{"formula": "Y2RuP (yttrium ruthenium phosphide)", "sg": "Amm2", "xc": "LDA", "volume [Å3/atom]": 20}
{"formula": "CdHg2SnTe4 (cadmium mercury tin telluride)", "sg": "I-4", "case": "constrained to the CdHg2ZnTe4 lattice", "xc": "MACE-MPA-0 (machine-learned potential)", "lowest q = 0 optical phonon frequency ν_opt (minus sign if imaginary) [1/cm]": -40.40}
{"formula": "MgPtCuSn intermetallic", "sg": "F-43m", "xc": "optPBE-vdW", "volume [Å3/atom]": 17}
{"formula": "LaCuAs2", "sg": "R-3m", "case": "on the lattice of LaIrAs2", "xc": "r2SCAN", "D(E) averaged from about 0.2 eV below to about 0.2 eV above EF [states/eV per atom]": 0.959, "Fermi velocity averaged over the Fermi surface [10⁵ m/s]": 4.470, "direction-averaged Drude plasma frequency [eV]": 5.397, "in-plane Drude plasma frequency [eV]": 5.665, "unscreened plasma frequency along c [eV]": 4.816, "direction-averaged ρλ [10⁻¹⁶ Ω m²]": 8.644}